Computed values

YbZnSn (No. 186) was studied in DFT-HSE06 (remark: doubtful), where its average DOS within approximately ±0.2 eV of the Fermi level equals 0.104 states/eV per atom. Within DFT-r2SCAN, the (010) surface of Hf2ZrIrAu2Al3 (Amm2) (5.8 Å film) is found to have an average DOS within approximately ±0.2 eV of the Fermi level of 0.693 states/eV per atom. Within OFR2, La3AuAg3 (Imm2) is found to have an average DOS within approximately ±0.2 eV of the Fermi level of 0.918 states/eV per atom. HfGe2BiO8(100) (No. 119) (3.4 Å film) was studied in HSEsol, where its average DOS within approximately ±0.2 eV of the Fermi level equals 0.107 states/eV per atom.